compound; system; method; remark; result
single hydrogen atom at an oxygen vacancy site in a-InGaZnO4; site-averaged value; HISS + transition-state theory with r2SCAN prefactors; "a learned potential made the glass; not checked against measurements; in r2SCAN it would probably ionise first at some sites"; "log₁₀ Γ (Γ in s⁻¹), minimum-barrier hop from metal-bonded H to hydroxyl, charge +1, T = 100 °C -6.5; log₁₀ Γ (Γ in s⁻¹), minimum-barrier hop from metal-bonded H to hydroxyl, charge +1, T = 250 °C -0.9; log₁₀ Γ (Γ in s⁻¹), minimum-barrier hop from metal-bonded H to hydroxyl, charge +1, T = 400 °C 2.3"
amorphous SiO2 surface with an OH density of 4.1 nm⁻²; etch step (*O)3Si(OH) + FNO(g) → (*O)3SiF + OH(NO)(g) (FNO replacing OH), one Si at the site coordinated before the step to O at 1.59, 1.61, 1.64 and 1.65 Å, 1.45 nm² simulation cell; rev-vdW-DF2//r2SCAN+rVV10; "not checked against measurements; one patch of a glass that a learned potential made; one site of one small amorphous model; the surface is metastable, as it has a lower form"; "E_ads of the reactant prior to reaction (more negative = stronger binding) -0.49 eV; energy of reaction between the separated reactants and the separated products -0.47 eV; reaction energy before product desorption, relative to the separated reactants -0.58 eV; desorption energy (E_des) of the gas-phase product 0.11 eV"